Calculated properties

Crystal & Symmetry & System & Method & Closest iron–sulfur distance, charge state +2 [Å] & Closest iron–sulfur distance, charge state +1 [Å] & Closest iron–sulfur distance, charge state 0 [Å] \\
\hline
Zn4SeS3 & P-43m & interstitial Fe, an ordered alloy & hybrid DFT (HSE06) & 2.33 & 2.35 & 2.32 \\